Calculated properties

an O vacancy with 2 N in place of 2 O beside it near the interface of amorphous HfO2 on amorphous In2O3, 1.0 Å into the amorphous HfO2 from interface 1; HSE06 (remark: one site in one model; a lower structure may be missing; involves a charge at which two N have bonded as N2 or its anion; the defect moves or rebonds away from this site; an unsure charge correction; its depth differs with its charge; not checked against measurements); passivation reaction energy (negative if exothermic) exchanging atoms with N2 molecules and O2 molecules (Fermi level at mid-gap of amorphous In2O3): 0.91 eV
5-coordinated surface site of GaF3 (01-12), ligand transfer F* + NbCl5 → Cl* + NbFCl4, which hands Cl to a top Ga atom (originally bonded to 5 F), cell area 2.01 nm²; RPBE//r²SCAN+rVV10 (remark: not checked against measurements; the ligand ends on another atom); reaction energy (from the most strongly bound state found to the separated products): 0.24 eV
MgAl2O4 spinel (space group Fd-3m), K on Mg's site; HSE06 (remark: a charge may not be stable; the host's gap may be too narrow; not checked against measurements); transition level above valence band (+3/+2): 0.03 eV; transition level below conduction band (+3/+2): 7.15 eV
reaction Rh(hfac)(CO)2* → Rh(CF3C(O)CC(CF3)O)(CO)2* + H* on Rh(111) precovered with 10.2 Si per nm², 1.57 nm² cell, hfac: hexafluoroacetylacetonate; rev-vdW-DF2 (remark: the barrier may be too high, as the path starts above the reactants' lowest state; the surface itself rearranges); C-H distance in the transition state (breaking bond): 1.55 Å; magnitude of the transition state's imaginary frequency (rigid slab): 912 cm-1; net Bader charge on the adsorbate in the transition state: -2.84 e; zero-point correction to the forward barrier: -0.20 eV
Sn on Si's site near the interface of Si4O5N2 on Si(001), 1.2 Å into the amorphous Si4O5N2 from interface 2, at a site bonded to 1 N + 3 O; TASK (remark: one site in one model; shallow levels aren't counted; includes a wider rearrangement of the stack); stable charge across the gap of Si: 0.00 e
amorphous Ga-Zn oxide (Ga:Zn = 1:2), O atom (bonded to 2 Ga and 1 Zn; 3.80 Å from the defect) at an O vacancy with one H 2.6 Å away (charge -1; as H on metal; the missing O was bonded to 4 Zn; the metals nearest to the vacant site are Zn at 1.5 Å, Zn at 1.6 Å, Zn at 1.8 Å, Zn at 2.1 Å and Zn at 3.5 Å); r²SCAN (remark: not checked against measurements; a learned potential made the glass; metals trap two of the electrons, and in HSE06 such forms are almost never as stable as charge +1; without the cell's charged background, about 0.2 eV higher per unit of positive charge; with the core hole its sign may differ); initial-state O 1s binding-energy shift (relative to its element's mean in the defect-free film): -0.24 eV; initial-state O 1s binding-energy shift (relative to the same atom without the defect): -0.09 eV
amorphous indium gallium zinc oxide with an atomic ratio of In:Ga:Zn = 2:1:3, In atom (with a share of the trapped electrons; neighbours O at 2.08, 2.30, 2.30, 2.37 and 2.51 Å; nearest metal In at 2.72 Å; 4.16 Å from the defect) at interstitial H (charge -1; as a hydroxyl; nearest metals Ga at 2.3 Å, Zn at 2.6 Å, Ga at 2.6 Å, In at 2.8 Å and In at 2.8 Å); r²SCAN (remark: a learned potential made the glass; metals trap two of the electrons, and in HSE06 such forms are almost never as stable as charge +1; includes a lasting rearrangement of the glass); gain of s electrons in the atom's sphere (relative to the same atom without the defect): 0.10
gaseous H2S2, name: disulfane; binary-encounter-Bethe (BEB) theory on G0W0 levels//ωB97X-D3(BJ) (remark: not checked against measurements); electron-impact ionization rate coefficient (Maxwellian electrons, kT = 2 eV): 3.1e-16 m³/s; electron-impact ionization rate coefficient (Maxwellian electrons, kT = 3 eV): 2.4e-15 m³/s; electron-impact ionization rate coefficient (Maxwellian electrons, kT = 5 eV): 1.4e-14 m³/s; electron-impact ionization rate coefficient (Maxwellian electrons, kT = 10 eV): 6.8e-14 m³/s
F_O in amorphous In-Ga-Zn-O (In:Ga:Zn = 1:1:4), averaged over sites; r²SCAN (remark: a learned potential made the glass; not checked against measurements; the sites that gave a value needn't be typical); Fermi level, counted upwards from the conduction band minimum, at which the ion takes two electrons and parts into a neutral O vacancy and a distant ion (charge +1): 0.73 eV
clean Cu2O(111), S atom (bonded to H and C, and to Cu of the surface) of intact adsorbed EtSH, adsorption density 0.81 nm⁻²; r²SCAN ΔSCF on r²SCAN+rVV10 geometries (remark: its lab check passed, but had no case like this; another termination may be more stable; the surface is metastable, as it has a lower form; less sure, as electrons probably drifted into a level that the hole pulls down); core-level S 2p3/2 binding energy (from the vacuum level of the adsorbate-free surface, calibrated to one measured line): 169.39 eV
SiO2 on 4H-SiC(1-100), added Si atom (bonded to 1 O at 1.65 Å and 3 Si at 2.23 to 2.25 Å; 0.2 Å into the amorphous SiO2 from the interface) at Si on C's site (charge 0; 0.2 Å into the amorphous SiO2 from the interface) in a stack; HSE06 ΔSCF (remark: atoms' shifts narrowly missed their lab check; one small model of the interface; the frozen core made Si's shifts 12% too large in test molecules; includes this model's interface dipole); core-level Si 2p binding-energy shift (relative to the mean line inside the 4H-SiC without the defect): -1.17 eV
clean MgO(100) surface, one impact of a neutral 25 eV Ar atom, incident along the normal, aimed at a point 0.1 Å from the highest Mg atom, on a line that passes 0.10 Å from Mg at the top and 0.09 Å from O 2.1 Å below the top, slab at 0 K, at the moment of the greatest force on the projectile; HSE06 on r²SCAN geometries (remark: not checked against measurements; one trajectory, not a mean); potential energy (relative to the slab at rest and the projectile far away): 11.21 eV
reaction Ta((CH3)3CN)(N(CH3)2)2(NH)* + H* → Ta((CH3)3CN)(N(CH3)2)(NH)* + HN(CH3)2* on N-terminated ε-TaN(10-11); rev-vdW-DF2 (remark: this method missed its lab check); activation barrier from the separately adsorbed reactants: 1.98 eV
chlorinated rutile TiO2(110), with 2.6 terminal Cl and 2.6 bridging Cl per nm², surface Ti atom (bonded to 5 O, and to S of the adsorbate; 2.6 Å below the adsorbate-free surface's top heavy atom) beside intact adsorbed EtSH, adsorption density 0.87 nm⁻²; r²SCAN ΔSCF on r²SCAN+rVV10 geometries (remark: its lab check passed, but had no case like this; its calibration, in a metal, may not carry over; less sure, as electrons probably drifted into a level that the hole pulls down; less sure for a transition metal in a compound); core-level Ti 2p3/2 binding energy (from the vacuum level of the adsorbate-free surface, calibrated to one measured line): 464.22 eV
oxidation of the Ge-Si bond in the SiGe cluster model Ge(GeH3)(SiH3)(OH)-SiH3 by aqueous peracetic acid, 3 extra explicit H2O, [etchant] = 1 M, multistep oxidation pathway; r²SCAN-D4/SMD//B3LYP-D4 (remark: this method missed its lab check; the vibrations don't confirm a saddle); Gibbs energy of the first transition state relative to the separated reactants (Si-O forms, 25 °C): 69.0 kJ/mol
MoF6* → MoF5* + F* on Mo(110) precovered with 10.7 CO/nm², A = 1.12 nm²; optB88-vdW//rev-vdW-DF2 (remark: the same calculation in rev-vdW-DF2 missed its lab check on clean surfaces' barriers; it binds differently on the clean surface; the clean surface's value is doubtful); energy of the transition state less that on the clean surface, both relative to the gas: 2.12 eV
trigonal Al3Ni2 (space group P-3m1, trigonal), one He atom captured by the Al monovacancy, lowest-energy Al site, He coordinated by 5 Ni and 3 Al; r²SCAN; shortest He-Ni distance: 2.19 Å; shortest He-Al distance: 2.60 Å; distance of He from the nearest ideal Al site (a vacated one): 0.40 Å
wurtzite aluminum nitride (space group P63mc, hexagonal), complex of boron replacing aluminum and carbon replacing nitrogen, charge +2, spin 1/2, about Cs symmetry, nucleus: Al with 4 N at 1.88 to 1.93 Å, 4.97 Å from the atom with the most spin, mean of 2 alike; HSE06 (remark: the isotropic part lacks core polarization); principal ²⁷Al hyperfine value (smallest in size): 3.81 MHz; principal ²⁷Al hyperfine value (middle in size): 3.96 MHz; principal ²⁷Al hyperfine value (largest in size): 5.59 MHz
decomposition of SiH3CH3* to SiH2CH3* + H* over Co/Si-terminated CoSi(100) in the presence of preadsorbed atomic chlorine (8.5 atoms/nm²), A = 1.17 nm²; r²SCAN+rVV10//rev-vdW-DF2 (remark: the same calculation in rev-vdW-DF2 missed its lab check on clean surfaces' barriers; the surface itself rearranges; the layer rearranges into a higher form than its reference, and a lower one may exist; the energy of spin polarization is rev-vdW-DF2's; the slab's lower magnetic state isn't used); reverse activation barrier from the separately adsorbed products: 0.84 eV
bare (10-10) β-Si3N4, C atom (bonded to 3 H and C; C-C 1.52 Å) of intact adsorbed ZnEt2, adsorption density 0.76 nm⁻²; r²SCAN ΔSCF on r²SCAN+rVV10 geometries (remark: not checked against measurements; at best metastable, as a reacted form is lower); core-level C 1s binding-energy shift (relative to C bonded to 3 H and C in gaseous ZnEt2): -0.44 eV; initial-state part of the C 1s shift (relative to C bonded to 3 H and C in gaseous ZnEt2): 0.79 eV; final-state (screening) part of the C 1s shift (relative to C bonded to 3 H and C in gaseous ZnEt2): -1.23 eV
hydroxylated α-Al2O3(0001) termination with 15.3 μ-OH/nm², C atom (in a molecule with no bond to the surface; bonded to 2 H, C and Ru; one of 2 alike) of intact adsorbed tricarbonyl(2,3-dimethylbutadiene)ruthenium, adsorption density 0.73 nm⁻²; PBEsol ΔSCF on r²SCAN+rVV10 geometries (remark: not checked against measurements); core-level C 1s binding-energy shift (relative to C bonded to 2 H, C and Ru in gaseous Ru(dmbd)(CO)3): -1.35 eV
sphalerite-structure AlN:(Ga,Lu) with 4.17 at.% Ga and 4.17 at.% Lu relative to all cations, σ = 0, single SQS configuration, Al44Ga2Lu2N48; HSE06 on r²SCAN+rVV10 geometries (remark: this method missed its lab check); calculated band gap (counting any defect levels): 4.46 eV
α-quartz SiO2(10-10) surface with 7.6 vicinal silanols/nm², band of the bend of OH bonded to Si (6 modes per cell) at the reacting site before the step O-H* + HfCl4 → O-HfCl3* + HCl, simulation cell of 1.3 nm²; rev-vdW-DF2 (remark: such values missed their lab check in r2SCAN+rVV10); harmonic wavenumber (intensity-weighted mean): 1023 cm-1
O-site C with added H close to the a-Al2O3/a-InGaZnO4 interface, in the amorphous InGaZnO4, 1.2 Å away from interface 1; HSE06 (remark: one site in one model; includes a wider rearrangement of the stack; the passivant doesn't stay bonded at the defect; its depth differs with its charge; not checked against measurements); binding energy (positive if bound) relative to a free H atom (Fermi level at the CBM of amorphous InGaZnO4): 3.16 eV
a-GaZnO (Ga:Zn = 1:1), Zn atom (bonded to 4 O; to 5 O without the defect; 2.35 Å from the defect) at interstitial H (charge +1; as a hydroxyl; nearest metals Zn at 2.3 Å, Zn at 2.4 Å, Zn at 2.4 Å, Zn at 2.6 Å and Ga at 3.6 Å); LAK on r²SCAN geometries (remark: such values missed their lab check; a learned potential made the glass); quadrupole coupling C_Q of ⁶⁷Zn: -10.5 MHz
added oxygen atom in amorphous W2C, zero-point energy omitted, average of the model structures; PBEsol on rescaled r²SCAN geometries (remark: not checked against measurements; a most stable site has a host atom moved to another place, and a lower one may have been missed; a learned potential made the glass); solution energy at the most stable site (per atom, from triplet O2 gas): -2.48 eV
Pca2_1 Hf0.5Zr0.5O2 (011) slab in vacuum (8 cation layers), c-axis polarization, plane-by-plane Hf/Zr alternation, 1 extra F⁻ on the + surface and as many extra H⁺ on the − surface per 37 Å² cell; HSE06 on r²SCAN+rVV10 geometries (remark: not checked against measurements; the bare film is only metastable); energy change from the bare film (per pair of charges put on the faces, taking up HF, negative if favorable): -3.180 eV
tungsten (space group Im-3m, cubic), periodically ordered alloy containing 1 Ni_W per 16 W lattice sites, uncharged W15Ni ordered cell, symmetry Pm-3m, pulled along [100] under uniaxial stress; r²SCAN; strain energy (at 13.5% tensile strain): 219.8 meV/atom; strain energy (at 15% tensile strain): 254.6 meV/atom; strain energy (at 17.5% tensile strain): 309.4 meV/atom
gas-phase abstraction Cu(P(CH3)3)(acac) + NH2 → Cu(P(CH2)(CH3)2)(acac) + NH3, acac: acetylacetonate; transition-state theory with Eckart tunneling on ωB97M-V//ωB97X-D3(BJ) (remark: not checked against measurements; overstated, as the saddle lies below the reactants); log10 of the reaction probability per collision (100 °C, high-pressure limit): -3.5; log10 of the reaction probability per collision (200 °C, high-pressure limit): -3.9; log10 of the reaction probability per collision (300 °C, high-pressure limit): -4.2; log10 of the reaction probability per collision (400 °C, high-pressure limit): -4.3
gas-phase abstraction Ir(acac)3 + OH → Ir(CH3C(O)CHC(CH2)O)(acac)2 + H2O, acac: acetylacetonate; transition-state theory with Eckart tunneling on r²SCAN-D4//ωB97X-D3(BJ) (remark: not checked against measurements); log10 of the rate constant in cm³ molecule⁻¹ s⁻¹ (100 °C, high-pressure limit): -9.3; log10 of the rate constant in cm³ molecule⁻¹ s⁻¹ (200 °C, high-pressure limit): -9.4; log10 of the rate constant in cm³ molecule⁻¹ s⁻¹ (300 °C, high-pressure limit): -9.8; log10 of the rate constant in cm³ molecule⁻¹ s⁻¹ (400 °C, high-pressure limit): -10.1
perovskite-phase BaZrO3 with Ba and O vacancies (1 and 1, respectively, per 8 formula units), most stable configuration found, relaxed to zero stress, Amm2, a_pc ≤ b_pc ≤ c_pc; LDA (remark: the same calculation in PBEsol on the r2SCAN+rVV10 structure missed its lab check); optical permittivity along a: 4.80; optical permittivity along b: 4.80; optical permittivity along c: 4.71
amorphous In-Ga-Zn oxide (In:Ga:Zn = 2:1:1), O atom (bonded to 3 In and 1 Zn; to 2 In and 1 Zn without the defect; 2.52 Å from the defect) at an O vacancy with one H 2.3 Å away (charge -1; as H on metal; the missing O was bonded to 1 In and 2 Ga; the metals nearest to the vacant site are Ga at 1.7 Å, In at 1.7 Å, Ga at 2.2 Å, Zn at 3.2 Å and In at 3.2 Å); r²SCAN (remark: such values missed their lab check; a learned potential made the glass; it may ionize in a larger cell; metals trap two of the electrons, and in HSE06 such forms are almost never as stable as charge +1; the sign means little, as η is near 1); quadrupole coupling C_Q of ¹⁷O: -3.61 MHz; field-gradient asymmetry η: 0.97